DFT results

Formula; Symmetry; Theory; Theoretical least direct gap [eV]
MgFe3(P2O7)2; P21/c; HSE06; 3.95
NaMn2CrF8; Cmmm; HSE06; 3.94